First-principles data

| Formula | Space group | System | Functional | E_surf [J m⁻²] |
|---|---|---|---|---|
| Mn2Au3Al(110) surface | P4mm | 9.5-Å-thick slab | PBEsol | 1.04 |